Calculated properties

Task: estimate the PBEsol on HSE06 geometries result for an Os_Hf center in m-hafnia (charge -1, spin 1/2, about C1 symmetry, nucleus: Hf with 7 O at 2.05 to 2.23 Å, 3.16 Å from the atom with the most spin).
Answer: net spin on the atom (in its Voronoi cell) 0.001 electrons

Q: What does PBEsol on HSE06 geometries give for an Ir_i center in 4H-silicon carbide (4H polytype, charge +2, spin 1/2, about Cs symmetry, nucleus: Si with 4 C at 1.87 to 1.88 Å, 3.76 Å from the atom with the most spin) (remark: this charge is never the stable one; sensitive to the k-mesh)?
A: The net spin on the atom (in its Voronoi cell) is 0.024 electrons.

Q: What does DD-PBE0 on HSE06 geometries give for Ti_Hf-Sc_Hf in ordered Hf0.5Zr0.5O2 (Pc, No. 7) (polar orthorhombic phase, Hf and Zr in alternate (001) planes, charge 0, spin 1/2, about C1 symmetry, nucleus: Ti with 7 O at 1.86 to 2.34 Å, part of the defect, 2.16 Å from the atom with the most spin) (remark: a lower, rearranged state exists)?
A: The net spin on the atom (in its Voronoi cell) is -0.031 electrons.